{"compound": "LaAu4Ga", "space_group": "Cmcm", "method": "DFT-r2SCAN", "formation energy [eV per atom]": -0.53}
{"compound": "NbMoGaC", "space_group": "P-3m1", "method": "DFT-r2SCAN", "formation energy [eV per atom]": -0.37}
{"compound": "SrLaAgSe3", "space_group": "Pnma", "method": "r2SCAN+rVV10", "formation energy [eV per atom]": -1.78}
{"compound": "K2S2", "space_group": "P6_3/mmc", "expt.": "K2S2 (P-62m): formation enthalpy = -1.12 eV/atom (298 K)", "method": "r2SCAN+rVV10", "formation energy [eV per atom]": -1.11}
{"compound": "Sc2Pd5Au", "space_group": "Pbam", "method": "DFT-r2SCAN", "formation energy [eV per atom]": -0.90}
{"compound": "Cs2PtAs2S6", "space_group": "P-3", "method": "r2SCAN+rVV10", "formation energy [eV per atom]": -0.70}
{"compound": "Pd4Zn2InSn", "space_group": "P4/mmm", "method": "DFT-r2SCAN", "formation energy [eV per atom]": -0.52}
{"compound": "CaNiAu", "space_group": "Imma", "method": "DFT-r2SCAN", "formation energy [eV per atom]": -0.44}
{"compound": "C40H24N6O8Zn2", "space_group": "P-1", "method": "r2SCAN+rVV10", "formation energy [eV per atom]": -0.20}
{"compound": "K2PuSnBr8", "space_group": "P2/m", "method": "r2SCAN+rVV10", "formation energy [eV per atom]": -1.49}
{"compound": "Nb12Ga3Ge", "space_group": "Pmmm", "method": "DFT-r2SCAN", "formation energy [eV per atom]": -0.26}
{"compound": "RbLiUSe3", "space_group": "P2_1/m", "method": "r2SCAN+rVV10", "formation energy [eV per atom]": -1.54}
{"compound": "Rb2TlInCl4", "space_group": "P2/m", "method": "r2SCAN+rVV10", "formation energy [eV per atom]": -1.66}
{"compound": "HgMn3I8", "space_group": "R-3m", "method": "r2SCAN+U+rVV10", "formation energy [eV per atom]": -0.70}
{"compound": "Mg15Ag", "space_group": "P-6m2", "method": "DFT-r2SCAN", "formation energy [eV per atom]": -0.02}
{"compound": "HfV2Ru5B2", "space_group": "P4/mbm", "method": "DFT-r2SCAN", "formation energy [eV per atom]": -0.38}
{"compound": "Ru4Ga3Ge", "space_group": "Pmmm", "method": "DFT-r2SCAN", "formation energy [eV per atom]": -0.32}
{"compound": "Tl2In2CrCl6", "space_group": "C2/m", "method": "r2SCAN+U+rVV10", "formation energy [eV per atom]": -1.08}
{"compound": "ericlaxmanite (Cu4O(AsO4)2)", "method": "r2SCAN+U", "formation energy [eV per atom]": -1.12}
{"compound": "ScZrFe4", "space_group": "F-43m", "method": "DFT-r2SCAN", "formation energy [eV per atom]": -0.21}
{"compound": "La3RuTe2", "space_group": "I4/mmm", "method": "r2SCAN+rVV10", "formation energy [eV per atom]": -1.27}
{"compound": "Ba4PtSi3", "space_group": "Pmm2", "method": "DFT-r2SCAN", "formation energy [eV per atom]": -0.62}
{"compound": "LaMn4S8", "space_group": "R-3m", "method": "DFT-r2SCAN", "formation energy [eV per atom]": -1.12}
{"compound": "Sr3Au", "space_group": "Cmcm", "method": "r2SCAN+rVV10", "formation energy [eV per atom]": -0.41}